{"compound": "V2Ni3Pd3", "space_group": "Fmmm, orthorhombic", "system": "fixed V2Pd3Au3 cell", "method": "WC", "density of states N(E) averaged over approximately E_F ± 0.2 eV [states/eV per atom]": 1.588, "spin polarization near the Fermi level [%]": 89.66, "largest atomic spin magnetic moment [μ_B]": 1.886}
{"compound": "Ru2Al3", "space_group": "I4/mmm, tetragonal", "system": "(001) biaxial strain, ε = -0.5%", "method": "revTPSS", "density of states N(E) averaged over approximately E_F ± 0.2 eV [states/eV per atom]": 0.260}
{"compound": "TaFeRh6", "space_group": "P4/mmm, tetragonal", "method": "PBEsol", "density of states N(E) averaged over approximately E_F ± 0.2 eV [states/eV per atom]": 0.728, "spin polarization near the Fermi level [%]": 16.56, "largest atomic spin magnetic moment [μ_B]": 2.942}
{"compound": "YCuSi", "space_group": "P4/nmm, tetragonal", "system": "at 6 gigapascals", "method": "r2SCAN", "density of states N(E) averaged over approximately E_F ± 0.2 eV [states/eV per atom]": 0.332}
{"compound": "CaLaAg", "space_group": "I4mm, tetragonal", "method": "PBEsol", "density of states N(E) averaged over approximately E_F ± 0.2 eV [states/eV per atom]": 1.265, "average v_F [10⁵ m/s]": 2.868, "Hill shear modulus [GPa]": 16.47, "Hill-averaged Young's modulus [GPa]": 42.38, "elastic stiffness c11 [GPa]": 49.34, "elastic stiffness c12 [GPa]": 24.52}
{"compound": "Nb5Ru", "space_group": "P4/mmm, tetragonal", "method": "r²SCAN+rVV10", "density of states N(E) averaged over approximately E_F ± 0.2 eV [states/eV per atom]": 0.729}
{"compound": "TiHf2TaSi4", "space_group": "Pmmm, orthorhombic", "method": "optB88-vdW", "density of states N(E) averaged over approximately E_F ± 0.2 eV [states/eV per atom]": 0.517}
{"compound": "tetragonal SrCuO2", "method": "HSE12s+SOC", "density of states N(E) averaged over approximately E_F ± 0.2 eV [states/eV per atom]": 0.140}
{"compound": "Si3Ge6C", "space_group": "R3m", "method": "BEEF-vdW", "density of states N(E) averaged over approximately E_F ± 0.2 eV [states/eV per atom]": 0.056}
{"compound": "CaAg2", "space_group": "Imma, orthorhombic", "system": "(001) biaxial strain, ε = +1%", "method": "r2SCAN", "remark": "doubtful: the k-mesh, or the interpolation on it, may be too coarse", "density of states N(E) averaged over approximately E_F ± 0.2 eV [states/eV per atom]": 0.372}
{"compound": "Nb2RuMo", "space_group": "P4/mmm", "method": "rSCAN", "density of states N(E) averaged over approximately E_F ± 0.2 eV [states/eV per atom]": 0.419, "average v_F [10⁵ m/s]": 4.157}
{"compound": "Rh4Cu3Ag2", "space_group": "Imm2, orthorhombic", "method": "PBEsol", "density of states N(E) averaged over approximately E_F ± 0.2 eV [states/eV per atom]": 1.249}